Calculated properties

[r2SCAN] Cl5 Mo1 O1 Rb2 (I4mm), +2% biaxial strain in the (110) plane: a-axis lattice constant = 7.091 angstrom, cell length c = 9.982 angstrom, theoretical density = 3.047 g/cm³, average nearest-neighbour interatomic distance = 2.505 angstrom, shortest Rb–neighbor distance in the first coordination shell = 3.501 angstrom, longest Rb bond length in the first coordination shell = 3.598 angstrom
[vdW-DF-cx] Ag4 As2 Mg1 (R3̄m) (remark: doubtful: it includes the strain energy of another functional's geometry): E_f = -0.06 eV/atom
[rVV10] Pd1 Se4 Sn1 (C2/m), started as C2/m: E_f = -0.29 eV/atom
[PBEsol] Co4 Fe3 Sn1 (P4/mmm), on the lattice of Fe3Co4Ge: electronic DOS in a window of about ±0.2 eV centered on the Fermi energy = 0.970 states/eV per atom, spin polarization near the Fermi level = -63.02 %, maximum site-projected spin moment = 2.677 μ_B, MAE per atom (> 0 for easy axis) = -0.002 meV/atom, MAE density (easy axis if positive) = -0.035 MJ/m³, element-resolved orbital moment for the most magnetic element = 0.059 μ_B